{"formula": "monoclinic Ca₆O₂Se₃", "sg": "C2/m, monoclinic", "case": "under biaxial strain of -1% in the (001) plane", "xc": "DFT (r2SCAN)", "lowest optical phonon at the zone centre (negative if imaginary) [cm⁻¹]": 80.46}
{"formula": "orthorhombic CTi₃", "sg": "Immm, orthorhombic", "xc": "DFT (r2SCAN)", "lattice constant a [Å]": 3.082, "lattice constant b [Å]": 4.173, "lattice constant c [Å]": 9.081, "density [g/cm³]": 4.426, "mean distance to the nearest neighbour [Å]": 2.093}
{"formula": "Cr3Si-type Nb₃Rh", "case": "[110] axis strained uniaxially by +1%", "xc": "PET-OMat-S (machine-learned potential)", "energy relative to the unstrained cell [meV/atom]": 1.172, "uniaxial stress, positive in tension [GPa]": 2.157}
{"formula": "monoclinic AlGaIn₂N₃Sb", "sg": "Cm, monoclinic", "xc": "DFT-LDA", "remark": "doubtful", "density of states within about 0.2 eV of the Fermi level [states/eV per atom]": 0.263}
{"formula": "Ba2Ag3Ga", "sg": "Pmm2", "xc": "DFT (PBEsol)", "remark": "without LO-TO splitting", "top optical phonon [cm⁻¹]": 165}
{"formula": "trigonal S₂Se₂WZr", "sg": "P3m1, trigonal", "case": "under biaxial strain of +1.6% in the (0001) plane", "xc": "r²SCAN+rVV10", "strain normal to the (0001) plane [%]": -0.589}
{"formula": "tetragonal ordered ZnS₀.₅Se₀.₂₅Te₀.₂₅", "sg": "I4̄2m, tetragonal", "xc": "MACE-MPA-0 (machine-learned potential)", "shear modulus (Hill average) [GPa]": 26.26, "Young's modulus (Hill average) [GPa]": 68.24, "elastic constant C11 [GPa]": 76.61, "elastic constant C12 [GPa]": 45.34, "elastic constant C13 [GPa]": 45.92, "elastic constant C33 [GPa]": 82.72}
{"formula": "Zn4SSeTe2", "sg": "Pmm2", "xc": "DFT (PBEsol)", "density of states within about 0.2 eV of the Fermi level [states/eV per atom]": 0.255}
{"formula": "KRb2BiF6", "sg": "R3", "xc": "DFT (r2SCAN)", "energy of formation [eV per atom]": -2.83}
{"formula": "monoclinic ordered Al₀.₂₅In₀.₂₅Ga₀.₅P₀.₇₅As₀.₂₅", "sg": "Cm, monoclinic", "xc": "mBJ", "calculated band gap [eV]": 2.13}
{"formula": "tetragonal Ba₄O₁₀Zr₃", "sg": "I4/mmm, tetragonal", "xc": "hybrid DFT (HSE06)", "remark": "without LO-TO splitting", "top optical phonon [cm⁻¹]": 703}
{"formula": "tetragonal As₄MgWZn₂", "sg": "I4̄2m, tetragonal", "xc": "DFT (PBEsol)", "lowest optical phonon at the zone centre (negative if imaginary) [cm⁻¹]": 43.79}